First-principles data

| formula | symmetry | system | functional | remark | result |
|---|---|---|---|---|---|
| alpha-quartz silica | P3221 | N-on-O substitution (N_{O}), most stable configuration of each charge state | DD-r2SCAN | the supercell may bias an open shell's anisotropy; not checked against measurements | dΔE_f/dε for (001) in-plane biaxial strain (positive in tension), q = +1, ε_F = 0 at the VBM -6 meV/%; dE_f/dε for uniaxial stress ∥ [100] (ε > 0 in tension, q = +1, E_F = E_VBM, min. over orientations) -18 meV/%; maximum strain derivative of the defect formation energy over orientations, uniaxial tension along [100], charge state +1, Fermi level at the VBM 9 meV/% |
| periclase (magnesium oxide) | - | Sc-on-Mg substitution (Sc_{Mg}), most stable configuration of each charge state | HSE06 | the supercell may bias an open shell's anisotropy; not checked against measurements | min. slope of formation energy vs. (001) biaxial tensile strain across orientational variants of the defect, charge 0 -120 meV/%; largest (most positive or least negative) strain derivative of the formation energy among defect orientations, (001) biaxial tension, q = 0 -75 meV/%; strain sensitivity of the defect formation energy under [110] uniaxial tensile stress, signed minimum over orientations (q = 0) -57 meV/%; strain derivative of the defect formation energy for uniaxial stress along [110] (tensile strain positive), charge state 0, maximum over defect orientations -36 meV/% |
| monoclinic gallium oxide | - | native O interstitial (O_{i}), most stable configuration of each charge state | HSE06 | the supercell may bias an open shell's anisotropy; not checked against measurements | dΔE_f/dε for (001) in-plane biaxial strain (positive in tension), q = +1, ε_F = 0 at the VBM -142 meV/%; dE_f/dε (uniaxial stress ∥ [100], tensile ε > 0, q = +1, E_F = E_VBM) -20 meV/% |
| α-alumina | - | Ca-on-Al substitution (Ca_{Al}), most stable configuration of each charge state | r2SCAN | the supercell may bias an open shell's anisotropy; not checked against measurements | rate of change of formation energy with (001) in-plane biaxial tensile strain at charge 0 -357 meV/%; strain sensitivity of the defect formation energy under [100] uniaxial tensile stress, signed minimum over orientations (q = 0) -148 meV/%; strain derivative of the defect formation energy for uniaxial stress along [100] (tensile strain positive), charge state 0, maximum over defect orientations -112 meV/% |
| bixbyite indium oxide | Ia-3 | pair made of an Al-on-In substitution and a C-on-O substitution (Al_{In}–C_{O}), most stable configuration of each charge state | HSE06 | not checked against measurements | (dE_f/dε_∥)_min over orientations, (001) biaxial strain, tension positive, q = +4, E_F = E_VBM -235 meV/%; maximum dE_f/dε over defect orientations for biaxial tensile strain in the (001) plane, q = +4, E_F at the VBM -44 meV/%; dE_f/dε for uniaxial stress ∥ [110] (ε > 0 in tension, q = +4, E_F = E_VBM, min. over orientations) -112 meV/%; maximum strain derivative of the defect formation energy over orientations, uniaxial tension along [110], charge state +4, Fermi level at the VBM 29 meV/% |
| β-silicon nitride | - | pair made of a Mg-on-Si substitution and a vacant N site (Mg_{Si}–Va_{N}), most stable configuration of each charge state | HSE06 | the supercell may bias an open shell's anisotropy; not checked against measurements | dΔE_f/dε for (001) in-plane biaxial strain (positive in tension), q = -2, ε_F = 0 at the VBM -163 meV/%; dE_f/dε for uniaxial stress ∥ [100] (ε > 0 in tension, q = -2, E_F = E_VBM, min. over orientations) -129 meV/%; maximum strain derivative of the defect formation energy over orientations, uniaxial tension along [100], charge state -2, Fermi level at the VBM 12 meV/% |
| monoclinic hafnium oxide | P21/c | La-on-Hf substitution (La_{Hf}), most stable configuration of each charge state | HSE06 | the supercell may bias an open shell's anisotropy; not checked against measurements | rate of change of formation energy with (001) in-plane biaxial tensile strain at charge 0 -232 meV/%; strain derivative of the defect formation energy under uniaxial tension along [100], charge state 0 -49 meV/% |
| IGZO | P2/m | Rh-on-Ga substitution (Rh_{Ga}), ordered cation arrangement, most stable geometry at each charge q | HSE06 | the supercell may bias an open shell's anisotropy; not checked against measurements | dΔE_f/dε for (001) in-plane biaxial strain (positive in tension), q = +1, ε_F = 0 at the VBM -3 meV/%; dE_f/dε (uniaxial stress ∥ [100], tensile ε > 0, q = +1, E_F = E_VBM) 25 meV/% |
| hafnium silicate | I41/amd | Bi-on-Hf substitution (Bi_{Hf}), most stable configuration of each charge state | r2SCAN | the supercell may bias an open shell's anisotropy; not checked against measurements | rate of change of formation energy with (001) in-plane biaxial tensile strain at charge 0 -158 meV/%; strain derivative of the defect formation energy under uniaxial tension along [100], charge state 0 -75 meV/% |
| monoclinic zirconia | P21/c | pair made of a vacant O site and a vacant O site (Va_{O}–Va_{O}), most stable configuration of each charge state | r2SCAN | the supercell may bias an open shell's anisotropy; not checked against measurements | dΔE_f/dε for (001) in-plane biaxial strain (positive in tension), q = -1, ε_F = 0 at the VBM -56 meV/%; dE_f/dε (uniaxial stress ∥ [100], tensile ε > 0, q = -1, E_F = E_VBM) -58 meV/% |
| zircon (ZrSiO4) | - | vacant O site (Va_{O}), most stable configuration of each charge state | DD-r2SCAN | the supercell may bias an open shell's anisotropy; not checked against measurements | dΔE_f/dε for (001) in-plane biaxial strain (positive in tension), q = -1, ε_F = 0 at the VBM -14 meV/%; dE_f/dε for uniaxial stress ∥ [100] (ε > 0 in tension, q = -1, E_F = E_VBM, min. over orientations) -38 meV/%; maximum strain derivative of the defect formation energy over orientations, uniaxial tension along [100], charge state -1, Fermi level at the VBM 25 meV/% |
| rutile GeO2 | P42/mnm | Mn on Ge's site, in its lowest form at each charge | r2SCAN | the supercell may bias an open shell's anisotropy; not checked against measurements | dΔE_f/dε for (001) in-plane biaxial strain (positive in tension), q = -1, ε_F = 0 at the VBM -148 meV/%; dE_f/dε (uniaxial stress ∥ [100], tensile ε > 0, q = -1, E_F = E_VBM) -39 meV/% |
| cubic calcium fluoride | - | Na-on-Ca substitution (Na_{Ca}), most stable configuration of each charge state | HSE06 | the supercell may bias an open shell's anisotropy; not checked against measurements | min. slope of formation energy vs. (001) biaxial tensile strain across orientational variants of the defect, charge 0 -73 meV/%; largest (most positive or least negative) strain derivative of the formation energy among defect orientations, (001) biaxial tension, q = 0 -10 meV/%; strain sensitivity of the defect formation energy under [110] uniaxial tensile stress, signed minimum over orientations (q = 0) -21 meV/%; strain derivative of the defect formation energy for uniaxial stress along [110] (tensile strain positive), charge state 0, maximum over defect orientations -3 meV/% |
| ordered Hf0.5Zr0.5O2 | Pc | Co-on-Hf substitution (Co_{Hf}), alloy with ordered site occupancies, energetically preferred defect structure taken separately for each charge | DD-r2SCAN | the supercell may bias an open shell's anisotropy; not checked against measurements | dΔE_f/dε for (001) in-plane biaxial strain (positive in tension), q = -2, ε_F = 0 at the VBM -23 meV/%; dE_f/dε (uniaxial stress ∥ [100], tensile ε > 0, q = -2, E_F = E_VBM) 36 meV/% |
| sinoite (disilicon dinitride oxide) | - | C-on-N substitution (C_{N}), most stable configuration of each charge state | HSEsol | the supercell may bias an open shell's anisotropy; not checked against measurements | rate of change of formation energy with (001) in-plane biaxial tensile strain at charge 0 -47 meV/%; strain derivative of the defect formation energy under uniaxial tension along [100], charge state 0 -6 meV/% |
| hexagonal lanthanum oxide | P-3m1 | C-on-La substitution (C_{La}), most stable configuration of each charge state | DD-r2SCAN | the same atoms are lower as another defect; the supercell may bias an open shell's anisotropy; not checked against measurements | dΔE_f/dε for (001) in-plane biaxial strain (positive in tension), q = -3, ε_F = 0 at the VBM -228 meV/%; dE_f/dε for uniaxial stress ∥ [100] (ε > 0 in tension, q = -3, E_F = E_VBM, min. over orientations) -86 meV/%; maximum strain derivative of the defect formation energy over orientations, uniaxial tension along [100], charge state -3, Fermi level at the VBM -9 meV/% |
| cubic yttrium oxide | - | pair made of a Si-on-Y substitution and a vacant O site (Si_{Y}–Va_{O}), most stable configuration of each charge state | DD-r2SCAN | the supercell may bias an open shell's anisotropy; not checked against measurements | (dE_f/dε_∥)_min over orientations, (001) biaxial strain, tension positive, q = +2, E_F = E_VBM 104 meV/%; maximum dE_f/dε over defect orientations for biaxial tensile strain in the (001) plane, q = +2, E_F at the VBM 148 meV/%; dE_f/dε for uniaxial stress ∥ [110] (ε > 0 in tension, q = +2, E_F = E_VBM, min. over orientations) 22 meV/%; maximum strain derivative of the defect formation energy over orientations, uniaxial tension along [110], charge state +2, Fermi level at the VBM 83 meV/% |